{"compound": "Cd3Te2S", "space_group": "Cc, monoclinic", "method": "DFT-r2SCAN", "density ρ [g/cm3]": 5.47, "formation energy ΔE_cp relative to the most competing phases [meV per atom]": 20, "cohesive energy per atom [eV/atom]": 2.41}
{"compound": "Rb3CuO2", "space_group": "P4_12_12, tetragonal", "method": "r2SCAN+U", "net magnetic moment μ [μB per atom]": 0.00}
{"compound": "(30-34) TaAl5 surface", "space_group": "P6_322, hexagonal", "method": "r2SCAN+rVV10", "specific surface energy [J/m²]": 1.75}
{"compound": "NaCu4O(PO4)2Cl", "space_group": "P2_1/c, monoclinic", "method": "r2SCAN+U", "K_0 [GPa]": 105}
{"compound": "L12 MgAg3", "method": "r2SCAN with the coupling to phonons", "electronic specific heat coefficient γ calculated with r2SCAN [mJ/(mol K²)]": 3.13}
{"compound": "zinc cyanamide (ZnCN2)", "space_group": "I-42d, tetragonal", "method": "evGW0 from r2SCAN", "minimum direct band gap (evGW0) [eV]": 6.37}
{"compound": "(010) Ca2Pt8Si surface", "space_group": "Amm2, orthorhombic", "method": "DFT-r2SCAN", "specific surface energy [J/m²]": 1.64}
{"compound": "InAl3P4", "space_group": "P-43m, cubic", "method": "DD-r2SCANH with spin-orbit coupling", "calculated E_gap [eV]": 2.61}
{"compound": "TlBa2RuO6", "space_group": "C2/m, monoclinic", "method": "DFT-r2SCAN", "cell volume per atom [Å3/atom]": 14.5}
{"compound": "RbNaTiO3", "space_group": "C2/c, monoclinic", "method": "DFT-HSE06", "calculated E_gap [eV]": 5.38}
{"compound": "(10-1) YIn3S6 surface", "space_group": "P2_1/m, monoclinic", "method": "r2SCAN+rVV10", "specific surface energy [J/m²]": 0.37}
{"compound": "1T'-tantalum ditelluride", "space_group": "C2/m, monoclinic", "method": "r2SCAN+rVV10", "density ρ [g/cm3]": 9.04, "formation energy ΔE_cp relative to the most competing phases [meV per atom]": -41, "cohesive energy per atom [eV/atom]": 4.88, "DOS at the Fermi level [per eV per atom]": 0.34, "observed": "density 9.4 g/cm³"}
{"compound": "KGdCuO3", "space_group": "C2/m, monoclinic", "method": "DFT-HSE06", "remark": "without scattering by spins", "lattice thermal conductivity along the a axis at 300 K from the Boltzmann transport equation with HSE06 [W/(m·K)]": 5.95, "HSE06 phonon thermal conductivity in the b direction at 300 K from Boltzmann transport theory [W/(m·K)]": 7.61, "c-axis lattice thermal conductivity at 300 K from the Boltzmann transport equation with HSE06 [W/(m·K)]": 2.02, "average isotopically pure lattice thermal conductivity at 300 K (BTE, HSE06) [W/(m·K)]": 5.18, "highest principal lattice thermal conductivity at 300 K from the Peierls–Boltzmann equation with the HSE06 hybrid functional [W/(m·K)]": 7.61}
{"compound": "PtInGe", "space_group": "F-43m, cubic", "method": "DFT-r2SCAN", "width of the photon-energy range with indefinite permittivity [eV]": 0.00, "chroma √(a*² + b*²)": 3, "L*": 76.7, "color coordinate a*": 3, "b*": -1, "plasma energy (minimum over polarisation directions) [eV]": 6.53}
{"compound": "MgMoN2", "space_group": "P63/mmc", "method": "HSE06 with spin-orbit coupling where it matters, at 300 K", "conduction-band DOS effective mass from HSE06 [m_e]": 3.24}
{"compound": "Y4C2Cl5", "space_group": "Immm, orthorhombic", "method": "DFT-r2SCAN", "net magnetic moment μ [μB per atom]": 0.00}
{"compound": "(112) In2AlP3 surface", "space_group": "I-4m2, tetragonal", "method": "DFT-r2SCAN", "specific surface energy [J/m²]": 1.03}
{"compound": "GeSeS", "space_group": "P2_1/c, monoclinic", "method": "r2SCANh, of the electrons alone, at long wavelengths", "Δn": 0.239, "refractive index": 2.213}
{"compound": "CsHf2Te6", "space_group": "Immm, orthorhombic", "method": "r2SCAN+rVV10", "net magnetic moment μ [μB per atom]": 0.00}
{"compound": "V2SiO4", "space_group": "Fd-3m, cubic", "system": "temperature: 300", "method": "Boltzmann equation in PET-OMat, on a structure that the potential relaxed and DFT didn't", "average phonon linewidth-to-frequency ratio at 300 K from the Boltzmann transport equation with a machine-learned interatomic potential [%]": 0.82, "off-diagonal fraction κ_OD/κ_L at 300 K (phonon Boltzmann transport, MLFF) [%]": 2.15, "MLIP-BTE ratio of four-phonon to total scattering for heat-conducting modes at T = 300 K [%]": 2.8, "MLIP-BTE mean free path Λ_50 at 50% thermal conductivity accumulation at 300 K [nm]": 66.9}
{"compound": "BiRuTe", "space_group": "P2_1/c, monoclinic", "method": "Boltzmann equation in r2SCAN+rVV10", "ratio of coherence conductivity κ_c to total lattice thermal conductivity κ_L at 300 K (BTE with the r2SCAN functional) [%]": 0.53, "κ_ph anisotropy ratio (max/min, 300 K, r2SCAN-BTE)": 1.12, "lowest directional κ_L at 300 K (r2SCAN, phonon BTE) [W/(m·K)]": 11.19, "r2SCAN BTE mode-averaged phonon linewidth normalized by frequency at 300 K [%]": 0.39, "r2SCAN BTE lattice thermal conductivity at 300 K, averaged over x, y and z [W/(m·K)]": 11.94}
{"compound": "indium disilicate (In2Si2O7)", "space_group": "P2_1/c, monoclinic", "method": "DFT-r2SCAN", "highest principal lattice thermal conductivity (LTC) at 300 K from an r2SCAN phonon BTE calculation [W/(m·K)]": 8.11}
{"compound": "Cu2PSe4", "space_group": "I-42m, tetragonal", "method": "DFT-r2SCAN", "formation energy from the elements [eV/atom]": -0.18}
{"compound": "MnFe3Si4", "space_group": "R3", "method": "DFT-r2SCAN", "cell volume per atom [Å3/atom]": 11.1}
{"compound": "Mg2Pd", "space_group": "Fd-3m", "method": "r2SCAN+rVV10", "cell volume per atom [Å3/atom]": 17.9}
{"compound": "Ba3TaP3O", "space_group": "Pnma, orthorhombic", "method": "r2SCAN's bands fitted to HSE06's (with spin-orbit coupling)", "band gap used in the calculation (HSE06 with spin-orbit coupling) [eV]": 1.74}
{"compound": "InPbBi", "space_group": "Pnma, orthorhombic", "method": "r2SCAN+rVV10", "calculated E_gap [eV]": 0.00}
{"compound": "α-hafnium oxide phosphate", "method": "HSE06, with r2SCAN's spin-orbit correction", "calculated bandgap of the photodiode absorber [eV]": 6.75}
{"compound": "Mg2HgTe3", "space_group": "Cc, monoclinic", "method": "DFT-r2SCAN", "remark": "without LO-TO splitting", "highest optical phonon frequency at Γ [cm-1]": 263}
{"compound": "GdIr2Si2", "space_group": "P4/nmm", "system": "(100) surface", "method": "r2SCAN+rVV10", "workfunction [eV]": 4.36}
{"compound": "(011) Ca3Cu4Si4 surface", "space_group": "Immm, orthorhombic", "method": "DFT-r2SCAN", "workfunction [eV]": 2.78}
{"compound": "W3TeO12", "space_group": "P1, triclinic", "method": "DFT-r2SCAN", "formation energy from the elements [eV/atom]": -1.95}